Computed values

Within DFT (r2SCAN), V2CO in R-3m (at 6 GPa) is found to have a DOS at the Fermi level of 0.470 states/eV per atom and a mean carrier speed at the Fermi energy of 4.495 10⁵ m/s.
CsCl-type VMn was studied in DFT-LDA, where its DOS at the Fermi level equals 0.289 states/eV per atom and its mean carrier speed at the Fermi energy equals 6.093 10⁵ m/s.